First-principles data

According to RPBE, the (010) surface of PtPdGeSi (P21/m) (7.2 Å film) (remark: doubtful: it includes the strain energy of another functional's geometry) has a surface formation energy of 1.08 J/m².
At the hybrid DFT (HSE06) level, a two-dimensional crystal of arsenic trisulfide (P2$_{1}$/c) (layer count 2) shows a valence band maximum below the vacuum level of 6.29 eV.